First-principles data

With r2SCAN+rVV10, we obtain for CoNbO4 in I41md (temperature: 300) a largest principal value of the r2SCAN BTE lattice thermal conductivity tensor at 300 K of 11.94 W m-1 K-1, a mean κ_lat at 300 K with no phonon–isotope scattering (r2SCAN phonon BTE) of 11.68 W m-1 K-1, a proportion of heat-carrying phonon scattering due to four-phonon interactions in an r2SCAN BTE calculation at 300 K of 4.6 %, a phonon mean-free-path at a normalised accumulated thermal conductivity of 0.5 at 300 K (Peierls–Boltzmann equation, r²SCAN) of 39.0 nm, a r2SCAN phonon thermal conductivity in the a direction at 300 K from Boltzmann transport theory of 11.94 W m-1 K-1 and a lattice contribution to the thermal conductivity along b at 300 K (Boltzmann transport, r2SCAN meta-GGA) of 11.94 W m-1 K-1.